{"formula": "C2H8NO2P", "sg": "P21/c", "xc": "r2SCAN+D3(BJ)-ATM", "mean atomic volume [Å3/atom]": 8.3}
{"formula": "InGa6Sb4As3", "sg": "R3m, #160", "xc": "PET-OMat-S (machine-learned potential)", "formation energy per atom [eV/atom]": -0.17}
{"formula": "Pt3PdCo4", "sg": "P4mm, #99", "case": "FM ordering", "xc": "DFT-PBEsol", "length of lattice vector a [angstrom]": 2.660, "c [angstrom]": 14.50, "density [g cm⁻³]": 15.02, "mean nearest-neighbor separation [angstrom]": 2.552}
{"formula": "PdAu2CuIn2", "sg": "P3m1, #156", "xc": "DFT (r2SCAN)", "remark": "doubtful: it includes the strain energy of another functional's geometry", "formation energy per atom [eV/atom]": -0.21}
{"formula": "NiPt3Si8", "sg": "Pm-3m", "case": "+2.4% biaxial strain in the (110) plane", "xc": "DFT (r2SCAN)", "remark": "doubtful", "refractive index at 589 nm": 3.428, "extinction coefficient at 589 nm": 1.815}
{"formula": "C10H8I2N2Pt", "sg": "C2/c", "xc": "TASK", "remark": "doubtful", "electron band mass [mₑ]": 5.60}
{"formula": "Mn2PdAl3", "sg": "P4/mmm, #123", "case": "(100)-layered antiferromagnetic order", "xc": "MS-PBEl", "remark": "doubtful: it includes the strain energy of another functional's geometry", "energy relative to the FM-initialized state [meV per Mn atom]": 101.6}
{"formula": "ordered GeSe0.5Te0.5", "case": "2D form", "xc": "MS0", "remark": "doubtful: the cell isn't fully relaxed", "EA [eV]": 3.54}
{"formula": "Fe2Co3PdNi2", "sg": "Cmmm, #65", "xc": "hybrid DFT (HSE06)", "computed band-gap energy [eV]": 0.00}
{"formula": "V", "sg": "Im-3m", "case": "-2% biaxial strain in the (111) plane", "xc": "DFT (LDA)", "electronic density of states near the Fermi level (within about 0.2 eV) [states/eV per atom]": 1.799, "mean Fermi velocity ⟨vF⟩ [10⁵ m/s]": 3.895, "E(ε) − E(0) [meV atom⁻¹]": 2.314, "average in-plane stress (σxx + σyy)/2 (tensile > 0) [GPa]": -1.799}
{"formula": "TaCoIrAl5", "sg": "P2, #3", "case": "Pmm2 configuration", "xc": "hybrid DFT (HSE06)", "computed band-gap energy [eV]": 0.00}
{"formula": "CsFeF6", "sg": "R-3m, #166", "xc": "DFT-PBEsol", "remark": "without LO-TO splitting", "top zone-centre optical mode [cm^-1]": 671}